harmonic transition-state theory on RPBE//rev-vdW-DF2 run on surface reaction Pt(CH2CHCH2)(ads) + O(ads) → Pt(CH2CHCH)(ads) + OH(ads) on Pt(111) finished: log10 of the forward rate constant in site⁻¹ s⁻¹ at 200 °C and unit coverages = -1.0, log10 of the forward rate constant in site⁻¹ s⁻¹ at 300 °C and unit coverages = 1.4, log10 of the forward rate constant in site⁻¹ s⁻¹ at 400 °C and unit coverages = 3.2, log10 of the reverse reaction rate per site in s⁻¹ at unit coverages and 300 °C = 5.3
harmonic transition-state theory on optB88-vdW//rev-vdW-DF2 run on Al(CH3CH(CH2)CH3)2(Cp)(a) → Al(CH3CH(CH2)CH3)(Cp)(a) + CH3CH(CH2)CH3(a) on aluminum-terminated NiAl(100) (remark: the same calculation in rev-vdW-DF2 missed its lab check on barriers; a bond is so stretched that an adsorbate may be little more than its pieces; an adsorbate's ring lies on the surface, and has nearly left its metal) finished: log10(k_f/s⁻¹) at 200 °C = 3.6, log10(k_f/s⁻¹) at 300 °C = 5.1, log10(k_f/s⁻¹) at 400 °C = 6.1